[PET-OMat-S (machine-learned potential)] InGaSe3 in R3c: volume per atom = 24.6 Å³/atom
[r2SCAN meta-GGA] ordered ZnS0.6Te0.2Se0.2 in P1 (remark: doubtful: it includes the strain energy of another functional's geometry): Zn5S3Se2–Zn5S3Te2 mixing energy (C2 endmembers as reference) = 4.023 meV per atom